## AlN, Ti substituting for Al adjacent to Si substituting for Al, charge +1, spin 1/2, about C1 symmetry, nucleus: Al with 4 N at 1.87 to 1.95 Å, 3.17 Å from the atom with the most spin
DD-PBE0 on HSE06 geometries results
remark: the isotropic part lacks core polarization
²⁷Al Fermi contact coupling A$_{iso}$: 12.4 MHz
²⁷Al anisotropic hyperfine constant b (A∥ = a + 2b): 1.15 MHz